Q: What does MACE-MPA-0 (machine-learned potential) give for ordered In0.5GaAl0.5O3 (R3, no. 146)?
A: The c44 is 72.31 GPa, the Poisson's ratio (Voigt–Reuss–Hill average) is 0.307, the polycrystalline longitudinal sound velocity is 7.013 km s⁻¹, the polycrystalline shear wave velocity is 3.704 km s⁻¹ and the Debye characteristic temperature from elastic data is 564.8 K.